## unsupported (101) nanosheet comprising 6 cationic layers of t-ZrO₂ (P42/nmc), Miller indices referred to the 3.6 × 3.6 × 5.2 Å cell, 2 H₂O per face, 2 Y_Zr + 1 V_O per 45 Å² surface cell, dopants in the middle layers
r2SCAN+rVV10 results
remark: not checked against measurements
average effective coordination number (ECN) of yttrium atoms: 7.5
mean yttrium bond length ⟨d⟩: 2.334 Å
mean Y Bader charge: 2.26 e
min. Y–Y pair distance: 3.59 Å
minimum distance r_min from Y to the O vacancy site: 4.04 Å
bond-vector change averaged over bonds far from the dopants: 0.06 Å